Calculated properties

r2SCAN predicts that the (100) surface plane of Zr₅Ru (C2/m) (film 10.2 angstroms in thickness) has an E_vac − EF of 3.39 eV.
PBEsol predicts that the (10-10) surface of Ni2Si (P-62m) (22.1 Å film) has an E_vac − EF of 5.05 eV. In the lab, Ni2Si (Pnma) shows a work function of 4.9 eV.
HSE06 gives a (001) slab of Au₂SnBi (~8 Å slab cut parallel to {10-10} of the hexagonal parent structure, with Sb occupying the outermost Bi sites) an E_vac − EF of 4.96 eV.
MS1 predicts that the (101) surface of Ti5In4Al (P4/mmm) (11.6 Å film) has an E_vac − EF of 3.58 eV.
mBEEF gives an ultrathin sheet of ordered Hf₀.₅Ti₀.₅TaSe₄ (Cm) (1-layer slab) an E_vac − EF of 5.28 eV.
HSE06 gives the (100) surface plane of Rh₄Ni₅ (I4/mmm) (film 11.6 angstroms in thickness) an E_vac − EF of 4.13 eV.
r2SCAN gives the (010) surface plane of Sr₆N₂OF₃ (C2/m) (film 5.6 angstroms in thickness) an E_vac − EF of 2.35 eV.
r2SCAN gives the (110) surface plane of V₅WRu₄ (P4/mmm) (film 8.5 angstroms in thickness) an E_vac − EF of 4.77 eV.
PBEsol predicts that a (10-10) slab of MgSc₂B₆ (~14 Å slab cut parallel to {11-20} of the hexagonal parent structure, with Zr occupying the outermost Sc sites) has an E_vac − EF of 3.91 eV.
rMS-RPBEl gives the (100) surface of CaCoNiSi2 (I-4m2) (7.7 Å film) (remark: doubtful: the cells may differ in a second way, such as a distortion that only some of them made, so their differences needn't come from the stated change) an E_vac − EF of 3.98 eV.
r2SCAN predicts that the (110) surface of Ru3PtGeSi3 (P4mm) (4.2 Å film) has an E_vac − EF of 4.91 eV.
r2SCAN gives a (100) slab of MoIr₈ (slab thickness ca. 8 Å, Miller indices {110} in the underlying cubic lattice, Co substitution at the outermost Ir positions) an E_vac − EF of 4.59 eV.
HSE06 predicts that the (001) surface plane of NbNi₂ (I4/mmm) (film 7.8 angstroms in thickness) has an E_vac − EF of 5.31 eV.
PBEsol gives the (0001) surface of Co (P6/mmm) (6.4 Å film) an E_vac − EF of 4.92 eV. When Co (P63/mmc) is measured, the work function is 5.2 eV (single crystal, (0001) face, angle-resolved photoemission).
HSE06 predicts that the (010) surface plane of W₄Mo₂C₃ (Cm) (film 13.5 angstroms in thickness) has an E_vac − EF of 4.59 eV.
LDA predicts that the (100) surface plane of dimanganese boride (I4/mcm) (film 5.0 angstroms in thickness) (remark: doubtful: the pseudopotential, basis or grid may have caused an error) has an E_vac − EF of 2.95 eV.
SCAN+rVV10 gives the (100) surface plane of TiIrZn₂ (P2₁/m) (film 9.9 angstroms in thickness) an E_vac − EF of 4.69 eV.
vdW-DF2 predicts that the (10-10) surface of Hf3Ti3GeSi2 (P-62m) (18.1 Å film) has an E_vac − EF of 4.21 eV.
HISS predicts that the (11-20) surface plane of Ti₄InGeC₂ (P-6m2) (film 4.6 angstroms in thickness) has an E_vac − EF of 3.62 eV.
r2SCAN+rVV10 gives the (010) surface plane of Y₂IrNi (Amm2) (film 3.9 angstroms in thickness) an E_vac − EF of 2.94 eV.
HSE06 predicts that the (100) surface plane of Ag₁₃In₂ (P-1) (film 9.9 angstroms in thickness) has an E_vac − EF of 4.10 eV.
mBEEF predicts that a phosphorus dopant on a selenium site (site 2 of 9) in a sheet of HfSn₄SSe₉ (1 of 18 replaced) (remark: doubtful) has an E_vac − EF of 6.22 eV.
HSE06 predicts that the (010) surface plane of Pd₂Au₃Sn₂ (C2/m) (film 8.7 angstroms in thickness) has an E_vac − EF of 4.57 eV.
vdW-DF2 gives the (010) surface plane of Ti₅Nb (Amm2) (film 9.8 angstroms in thickness) an E_vac − EF of 2.95 eV.